At the r2SCAN level, CdZnS2 [P3m1] shows an average volume per atom of 22 Å^3/atom. According to r2SCAN, In7N3As3Sb [Imm2] (-0.8% uniaxial strain along [001]) (remark: without LO-TO splitting) has a highest optical phonon frequency at Γ of 484 cm^-1. According to MACE-MPA-0 (machine-learned potential), Rb2TlAsO4 [Imm2] (remark: without LO-TO splitting) has a highest optical phonon frequency at Γ of 750 cm^-1. According to HSE06, BaRhZn2 [R-3m] has an elastic stiffness c33 of 81.70 GPa, an elastic stiffness c44 of 8.86 GPa, a Hill-averaged Poisson ratio of 0.374, a polycrystalline P-wave velocity of 3.421 km s⁻¹, a polycrystalline transverse sound velocity of 1.534 km s⁻¹ and a ΘD (elastic) of 178.8 K. At the PBEsol level, Ba3MoO6 [C2/m] shows a formation energy per atom of -2.6 eV atom⁻¹. At the PBEsol level, MnNi7 [Fm-3m] (remark: without LO-TO splitting) shows a highest optical phonon frequency at Γ of 313 cm^-1. According to PBEsol, Au3Cu [Pm-3m] (-4.5% uniaxial strain along [111], other dimensions held) (remark: doubtful) has a mean density of states in a window of roughly ±0.2 eV centred on EF of 0.275 states/eV per atom and an average electron speed at the Fermi level of 8.900 10⁵ m/s. At the TPSS level, YScAgIn [F-43m] shows an average volume per atom of 23 Å^3/atom. According to r2SCAN+D3(BJ), MgP2O6 [C2/m] has a softest optical mode frequency at q = 0 (negative if unstable) of -281.9 cm^-1, a mean clamped-ion dielectric constant of 2.720 and a mean long-wavelength refractive index of 1.649. Experiment gives MgP2O6 (amorphous) a refractive index of 1.4974 (at 546.1 nm). According to r2SCAN+D3(BJ), Ca4H6BrCl [C2/m] has a softest optical mode frequency at q = 0 (negative if unstable) of 102.4 cm^-1, a mean clamped-ion dielectric constant of 4.326 and a mean long-wavelength refractive index of 2.080. According to PBEsol+D3(BJ), BiAsTe [C2/m] (under 1 GPa) has an average volume per atom of 28 Å^3/atom. At the r2SCAN level, Nb2Ni4Al3Ge3 [I4/mmm] (under 5 GPa) shows a lattice constant a of 3.999 Å, a unit-cell edge length c of 19.57 Å, a mass per unit volume of 7.634 g/cc, a nearest-neighbor distance averaged over all atoms of 2.521 Å, a smallest first-neighbour distance of niobium of 2.814 Å and a longest Nb bond length in the first coordination shell of 2.855 Å. At the MACE-MPA-0 (machine-learned potential) level, BaSrNi2Si2 [P4mm] shows a formation energy per atom of -0.5 eV atom⁻¹. At the PET-OMat-S (machine-learned potential) level, FeCo3Sn8 [P422] shows a formation energy per atom of 0.0 eV atom⁻¹. At the r2SCAN level, WTiZrSnS8 [P-1] shows an average volume per atom of 22 Å^3/atom. At the MN15-L level, GaAl3N2P2 [Cmm2] shows a mean density of states in a window of roughly ±0.2 eV centred on EF of 0.064 states/eV per atom. According to r2SCAN+D3(BJ)-ATM, SnO2 [P3221] has a mean clamped-ion dielectric constant of 3.595, a mean long-wavelength refractive index of 1.896 and a birefringence n∥ − n⊥ relative to the optic axis of 0.038. In experiments on SnO2 (P42/mnm), the refractive index is 2.09 (at 589 nm). In experiments on SnO2 (cassiterite (tetragonal), P42/mnm), the size of the birefringence is 0.096. In experiments on SnO2 (rutile, P42/mnm), the electronic permittivity is 4. At the r2SCAN level, K2Li4BiSb [Pmm2] (-0.75% strain applied along the [001] axis) (remark: without LO-TO splitting) shows a highest optical phonon frequency at Γ of 392 cm^-1. At the r2SCAN+D4 level, Li2AgBiS4 [I-42m] shows a reciprocal of the direction-averaged inverse hole effective mass of 0.777 m_e. At the r2SCAN level, Mo3Ni2 [C2/m] shows a ΘD (elastic) of 452.8 K. At the PBEsol level, MgIrZn [I4mm] shows a mean density of states in a window of roughly ±0.2 eV centred on EF of 0.255 states/eV per atom, an average electron speed at the Fermi level of 7.521 10⁵ m/s, a G_VRH of 64.42 GPa, a Young's modulus (Voigt–Reuss–Hill average) of 163.3 GPa, an elastic stiffness c11 of 186.8 GPa and an elastic stiffness c12 of 113.9 GPa. At the vdW-DF3-opt2 level, Si7C [Cm] shows a calculated bandgap energy of 0.0 eV. At the MACE-MPA-0 (machine-learned potential) level, Na2Cu2HfTe4 [C2/m] (remark: without LO-TO splitting) shows a highest optical phonon frequency at Γ of 146 cm^-1. At the SG4 level, Ta2Co3Cu [R-3m] (under +2.25% shear between [0001] and [1-100]) shows a mean density of states in a window of roughly ±0.2 eV centred on EF of 1.048 states/eV per atom, an elastic strain energy of 1.997 meV/atom and a tangential stress of 2.314 GPa. At the r2SCAN level, Co2AlSi2 [P-3m1] shows a mean density of states in a window of roughly ±0.2 eV centred on EF of 0.284 states/eV per atom, a G_VRH of 113.5 GPa, a Young's modulus (Voigt–Reuss–Hill average) of 285.9 GPa, an elastic stiffness c11 of 347.7 GPa, an elastic stiffness c12 of 100.0 GPa and an elastic stiffness c13 of 112.7 GPa. According to LDA, Al3BSb4 [Pmm2] has an average volume per atom of 25 Å^3/atom. At the PBEsol level, HfNbC2 [P-6m2] shows an average volume per atom of 14 Å^3/atom. At the MACE-MPA-0 (machine-learned potential) level, sphene (CaTiSiO5) [C2/c] shows a formation energy per atom of -3.2 eV atom⁻¹. When CaTiSiO5 (sphene) is measured, the formation enthalpy is -2596.6 kJ/mol (298.15 K). At the HSE06+D3(BJ) level, Mg2Cl3Br [Pmm2] (remark: without LO-TO splitting) shows a highest optical phonon frequency at Γ of 396 cm^-1. According to GAM, RbKLi2Te2 [P4mm] has an elastic stiffness c33 of 25.51 GPa, an elastic stiffness c44 of 8.98 GPa, a Hill-averaged Poisson ratio of 0.248, a polycrystalline P-wave velocity of 3.066 km s⁻¹, a polycrystalline transverse sound velocity of 1.776 km s⁻¹ and a ΘD (elastic) of 182.0 K. According to BEEF-vdW, InB3N3As [R3m] has a mean density of states in a window of roughly ±0.2 eV centred on EF of 0.095 states/eV per atom. According to PBEsol, AgGa4AlTe8 [P-42m] has an average volume per atom of 30 Å^3/atom.